crystal  space group  system  theory  remark  quadrupole coupling eQVzz/h of ²⁵Mg [MHz]  net spin on the atom (in its Voronoi cell) [electrons]
B1 magnesia  -  nearest-neighbor Al_Mg–Sc_Mg pair, charge +1, spin 1/2, about C2v symmetry, nucleus: Mg with 6 O at 2.08 to 2.35 Å, 2.99 Å from the atom with the most spin, mean of 2 alike  r2SCAN on HSE06 geometries  -  5.90  0.024
theta-aluminum oxide  C2/m, no. 12  nearest-neighbor F_O–Mg_Al pair, charge -1, spin 1/2, on the O site with 3 Al at a mean 1.83 Å and the Al site with 6 O at a mean 1.93 Å, about C1 symmetry, nucleus: Mg with 5 O at 1.97 to 2.16 Å and 1 F at 2.14 Å, part of the defect, 3.23 Å from the atom with the most spin  r2SCAN on HSE06 geometries  this charge is never the stable one  11.3  0.021
monoclinic zirconium dioxide  -  nearest-neighbor Mg_Zr–Va_O pair, charge -1, spin 1/2, on the O site with 3 Zr at a mean 2.09 Å, about C1 symmetry, nucleus: Mg with 6 O at 2.04 to 2.36 Å, part of the defect, 4.22 Å from the atom with the most spin  r2SCAN on HSE06 geometries  -  7.74  0.049
bixbyite In2O3  Ia-3  Mg on In's site next to N on O's site, charge +2, spin 1, on the In site with 6 O at a mean 2.19 Å, about C1 symmetry, nucleus: Mg with 5 O at 1.99 to 2.16 Å and 1 N at 2.33 Å, part of the defect, 2.33 Å from the atom with the most spin  DD-PBE0 on HSE06 geometries  -  18.4  0.008
monoclinic HfO2  P21/c  Mg on Hf's site next to Sn on Hf's site, charge -1, spin 1/2, about C1 symmetry, nucleus: Mg with 6 O at 2.01 to 2.25 Å, part of the defect, 2.17 Å from the atom with the most spin  DD-PBE0 on HSE06 geometries  this charge is never the stable one  4.87  -0.004